[rev-vdW-DF2] SiICl₂ (C2/m, monoclinic): formation energy = -0.9 eV/atom
[r2SCAN] ScTaC (P-3m1): shear modulus = 56 GPa, Young's modulus = 148 GPa
[PBEsol] Lu₆Ni₂Sn (Immm, orthorhombic), (110) facet, no spin: work function = 3.9 eV
[the RPA on formation and cohesion (on r2SCAN's orbitals)] RuB (F4̄3m, cubic): formation energy by the RPA = 0.64 eV per atom, cohesive energy by the RPA = 5.45 eV per atom
[r2SCAN+DMFT at 600 K, paramagnetic] ZnNi₉O₁₀ (P1̄, triclinic): largest instantaneous local moment along one axis by DMFT = 1.91 μB, paramagnet's largest lasting local moment along one axis by DMFT = 1.90 μB, gap of the paramagnet by DMFT = 4.59 eV
[r2SCAN] B2 TaW: density = 18.03 g/cm³, cohesive energy = 8.06 eV/atom, states at Fermi level = 0.783 per eV per atom
[derived from the RPA on the spins' coupling (on r2SCAN+U's orbitals)] pseudobrookite Fe₂TiO₅: lead of the best antiparallel order over parallel spins by the RPA = 113 meV per magnetic atom
[r2SCAN+rVV10] anti-Ruddlesden–Popper Ba₄As₂O (I4/mmm, tetragonal): formation energy = -1.8 eV/atom
[r2SCAN] Co₄Pt₃ (I4/mmm, tetragonal), (103) facet: work function = 4.8 eV
[r2SCAN] PbMgGa2N4 (I-42m), (100) surface: surface energy = 1.6 J/m2
[r2SCAN+rVV10] Pb₃SnTe₄ (P4/mmm, tetragonal): density = 7.73 g/cm³, energy above competing phases = 5 meV/atom, cohesive energy = 3.28 eV/atom
[r2SCAN] Sc₂Fe₃Al (P6₃/mmc, hexagonal), (112̄0) facet: surface energy = 1.9 J/m2
[r2SCAN+rVV10] AlSe (R3m, rhombohedral): volume = 25 Å³/atom
[G₀W₀@HSE06] CdAlSbTe (R3m, rhombohedral): least direct gap by G0W0 from HSE06 = 2.13 eV, excess of the least direct gap over the band gap by G0W0 from HSE06 = 0.00 eV
[r2SCAN] YSi2 (P6/mmm): net magnetic moment = 0.0 μB/atom
[r2SCAN+rVV10] Na₃LiS₄ (P6̄m2, hexagonal), (0001) facet: surface energy = 0.5 J/m2
[diffusion Monte Carlo on cohesion (with LDA's fixed nodes)] Ca₂ZrO₄ (Pbam, orthorhombic): cohesive energy by diffusion Monte Carlo = 6.53 eV per atom
[r2SCAN] SnNb₂O₆ (C2/c, monoclinic): calculated band gap = 1.9 eV; vs experiment: optical gap 2.3 eV (powder, diffuse reflectance)
[r2SCAN] NaCuSe₂ (Cccm, orthorhombic), (201) facet (remark: perhaps lowered by a distortion): surface energy = 0.3 J/m2
[r2SCAN+rVV10] KLi₂Sb (Fm3̄m, cubic): calculated band gap = 1.8 eV
[HSE06] CdGaAlTe₄ (I4̄, tetragonal): calculated band gap = 2.1 eV
[r2SCAN+rVV10] Ba₂MnTe₃ (Pnma, orthorhombic): formation energy = -1.6 eV/atom
[r2SCAN+rVV10] InTeSe (P21/c), (100) surface: ionization energy = 5.5 eV
[r2SCAN+DMFT at 600 K with a fixed double counting, paramagnetic] Zr₃TiO (Pm3̄m, cubic): paramagnet's gap by DMFT = 0.0 eV, mass enhancement by DMFT = 1.08, electronic heat capacity coefficient γ by DMFT, per formula unit = 10.0 mJ/(mol K²), instantaneous local moment by DMFT = 1.601 μB, lasting local moment by DMFT = 0.18 μB
[HSE06] Li₂Fe(CO₃)₂ (P2₁/c, monoclinic): formation energy = -1.8 eV/atom
[r2SCAN] Ba₄MgSi₂N₆ (Fddd, orthorhombic): calculated band gap = 1.9 eV
[G0W0 with the Bethe-Salpeter equation (from r2SCAN)] C₁₃H₇NF₄ (P1̄, triclinic): calculated optical gap by G0W0 and the Bethe-Salpeter equation = 3.35 eV, energy of the lowest direct exciton by G0W0 and the Bethe-Salpeter equation = 3.35 eV, calculated binding energy of the exciton that the optical gap counts = 1.36 eV, binding energy of the lowest singlet exciton on G0W0's levels = 1.36 eV
[r2SCAN] CaMgF₄ (P2/c, monoclinic): shear modulus = 41 GPa, Young's modulus = 104 GPa
[r2SCAN] Co₂Al₉ (P2₁/c, monoclinic): formation energy = -0.3 eV/atom; vs experiment: formation enthalpy -330 kJ/mol
[r2SCAN] Ba₂ScO₄ (I4/mmm, tetragonal): shear modulus = 45 GPa, Young's modulus = 117 GPa
[PBEsol+DMFT at 600 K with a fixed double counting, paramagnetic] YMnAl (Imma): paramagnet's gap by DMFT = 0.0 eV, largest instantaneous local moment along one axis by DMFT = 3.47 μB, paramagnet's largest lasting local moment along one axis by DMFT = 3.20 μB
[r2SCAN+U] MgCoF₆ (C2/m, monoclinic), no spin: density = 3.46 g/cm³, states at Fermi level = 1.195 per eV per atom